Computed values

Calculations on the aqueous reaction Si(CH3)3(OSi(OH)3) + HF → Si(OH)(CH3)3 + SiF(OH)3 (undissociated molecules at 1 mol/L in pure water, no explicit solvent) with ωB97M-V/C-PCM//B3LYP-D4 (remark: checked against only a few measurements) yield a ΔG of reaction (25 °C) of -26.0 kJ/mol.
Calculations on the Hᵢ–N_C pair in β-silicon carbide (3C polytype, charge 0, C2v symmetry, atom: the defect's H, with 4 Si as neighbours) with DFT-r2SCAN yield an on-site force constant along the stiffest axis (all other atoms fixed) of 9.77 eV/Å², an on-site force constant along the intermediate principal axis (all other atoms fixed) of 7.48 eV/Å², a smallest eigenvalue of the on-site force-constant matrix with all other atoms held fixed of 6.57 eV/Å² and a harmonic zero-point energy difference (H minus D) of 78 meV.
With ωB97M-V//r2SCAN+rVV10, we obtain for the reaction Si(OCH3)3* + CH3OH(g) → Si(OCH3)4* + H* (on O) at a top Si atom (originally bonded to 4 O) on amorphous SiO₂ bearing 1.4 free OH groups per nm² (1.45 nm² cell) (remark: not checked against measurements; a state may be metastable; another Si also takes a fifth neighbour, which the equation doesn't show; one patch of a glass that a learned potential made; the site is in a strained three-membered ring; the surface is metastable, as it has a lower form) a reaction energy of the ligand's uptake of -0.41 eV.
With rev-vdW-DF2, we obtain for an ordered monolayer of the carboxylic acid C13H26O2 (R-COOH → RCOO* + ½ H2, R = dodecyl) on clean Ti(0001) single-crystal surface (4.49 molecules per nm², 1 per cell) (remark: this kind of calculation missed its lab check; r2SCAN+rVV10's magnetism here may be an artefact; such changes were mostly too negative; a carboxylate has bent over, and binds through its carbon too; without spin, though the layer may be magnetic) a change in work function after coating (Δφ) of -1.44 eV.